Computed values

We ran CCSD(T)//PBE0-D3(BJ) on the gas-phase reaction NiF2 + NH3 → NiF(NH2) + HF (remark: not checked against measurements; the program warned about an electronic state; a large T1 diagnostic) and found that its 298 K reaction enthalpy is 35.4 kJ mol⁻¹.
We ran ωB97M-V//ωB97X-D3(BJ) on the gas-phase dissociation MgCp2(OH2)⁻ (rearranged) → MgCp2⁻ + H2O (remark: not checked against measurements; more diffuse functions might bind the anion more) and found that its ΔE of dissociation at 0 K is 0.68 eV.